Calculated properties

At the rev-vdW-DF2 level, W(110) with H at the transition state for inward diffusion (10.5 H nm⁻² adsorbed layer with 6 atoms per cell, most weakly bound atom, between its lowest-energy site at depth 0 to 2.15 Å and that at depth 2.15 to 4.3 Å, other atoms of the layer left on the surface) shows a greatest distance moved by a host atom under the combined influence of the cell's H atoms of 0.11 Å.